First-principles data

With HSE06 hybrid DFT, we obtain for ordered In0.25Al0.75P (space group Pm, monoclinic) a calculated widest gap near the Fermi level of 2.275 eV and a calculated gap between filled and empty levels of 2.275 eV.

Calculations on BeZn2Hg2Te5 (space group Pm, monoclinic) with r2SCAN meta-GGA yield a hole mass (harmonic mean over directions) of 0.167 m_e, a median energy of the optical transitions of 4.142 eV and an energy of mixing from BeZn4Te5 and BeHg4Te5 in the R3m structure of 7.303 meV/atom.

Calculations on a neutral Cu vacancy in LaAgCuZn3 (space group P-6m2) (36-atom cell) with r2SCAN meta-GGA yield a density of states within about 0.4 eV of the Fermi level of 0.487 states/eV per atom.

With MACE-MPA-0 (machine-learned potential), we obtain for anti-bixbyite Zn3N2 a formation energy of 0.08 eV/atom. In experiments on Zn3N2 (Ia-3), the formation enthalpy is -22.6 kJ/mol (cubic, 298 K).

With PBEsol+DMFT, we obtain for the (010) surface of NiV2O6 (space group Amm2, orthorhombic) (t_film = 8.0 Å) a largest lasting moment of a d shell in the paramagnet of 1.892 μB and a largest instantaneous moment of a d shell of 1.931 μB.

Calculations on BaPbTiSnO6 (space group Pmmm, orthorhombic) with r2SCAN meta-GGA (remark: doubtful: the cell and its end members may not have kept one structure) yield an energy of mixing from Ba2TiSnO6 and Pb2TiSnO6 in the P4/mmm structure of 1.041 meV/atom.

Calculations on the neutral point defect La_Pt (4-fold site) in La2Pt3InGe4 (space group P-4m2, tetragonal) (30 atoms per supercell, pure elements as reference) with HSE06 hybrid DFT (remark: doubtful: it includes the strain energy of another functional's geometry) yield a formation energy of 2.44 eV.

Calculations on YScTa2N4O2 (space group Cm, monoclinic) with HSE06 hybrid DFT (remark: doubtful: it includes the strain energy of another functional's geometry) yield an energy of mixing from YTaN2O and ScTaN2O in the Ima2 structure of 3.725 meV/atom.

With rev-vdW-DF2, we obtain for the point defect Cd_Sn (6-fold site) in Nb10Sn7 (space group P-31m, trigonal) (1 in every 14 substituted) a density of states within about 0.4 eV of the Fermi level of 0.623 states/eV per atom.

With GGA-PBEsol, we obtain for the (110) surface of Au2AgAl (space group P4/mmm) (6.6 Å film) a work function of 4.65 eV.

Calculations on the point defect Sb_Te (site 3 of 3) in SnGe2Te3 (space group P3m1, trigonal) (16.7% Sb doping) with HSE06 hybrid DFT yield a calculated gap between filled and empty levels of 0.000 eV.

With r2SCAN meta-GGA, we obtain for the point defect Nb_Si in wurtzite-derived ZnSiN2 (1 in every 8 substituted) a net spin moment of the cell of 1 μB and a largest spin moment on one atom of 0.491 μB.

With B3LYP, we obtain for the neutral point defect V_N (site 2 of 3) in Mg2MnGaN4 (space group Pmn21, orthorhombic) (supercell of 32 atoms) a calculated widest gap near the Fermi level of 1.321 eV, a calculated gap between filled and empty levels of 1.321 eV, a net spin moment of the cell of 9 μB and a largest spin moment on one atom of 2.395 μB.

Calculations on FeCo5Al4 (space group P4/mmm, tetragonal) with r2SCAN meta-GGA yield a volume of 11.4 Å³/atom.

With HISS, we obtain for the neutral point defect As_i in Sc4As3S (space group Cmmm, orthorhombic) (supercell of 32 atoms) a density of states within about 0.4 eV of the Fermi level of 0.186 states/eV per atom.

Calculations on the (100) surface of CaNi4Sb2 (space group P42/mnm, tetragonal) (t_film = 11.3 Å) with r2SCAN-L yield a work function of 3.79 eV.

Calculations on Cu3Pd5Sn3 (space group Cm) with r2SCAN meta-GGA yield a density of states within about 0.4 eV of the Fermi level of 0.341 states/eV per atom.

Calculations on MgIn2AlSn2 (space group Ibam, orthorhombic) with HSE06 hybrid DFT (remark: doubtful: it includes the strain energy of another functional's geometry) yield a formation energy of 0.02 eV/atom.

Calculations on the neutral point defect V_K (12-fold site) in KIO3 (space group R3, rhombohedral) (40 atoms per supercell, pure elements as reference) with GGA-PBEsol yield a formation energy of 4.57 eV.

Calculations on the (100) surface of GaTaO4 (space group I41md, tetragonal) (t_film = 9.8 Å) with HSE06 hybrid DFT yield a calculated smallest direct gap of 3.455 eV.

Calculations on the (11-20) surface of AgCuF6 (space group R-3, rhombohedral) (t_film = 10.5 Å) with GGA-PBEsol yield a work function of 8.79 eV.

Calculations on the neutral point defect V_In (site 5 of 7) in In7GaP7Sb (space group Cm, monoclinic) (supercell of 32 atoms) with GGA-PBEsol (remark: doubtful: the moment doesn't fit the electron count, so bands are partly filled on this k-mesh) yield a calculated gap between filled and empty levels of 0.000 eV.

Calculations on Ga2SiGeO6 (space group P31m, trigonal) with SCAN+rVV10 yield a volume of 11.9 Å³/atom.

With SevenNet-l3i5 (machine-learned potential), we obtain for the (110) surface of B2 HfRu (space group Pm-3m) (18.1 Å film) a surface energy of 1.74 J/m2.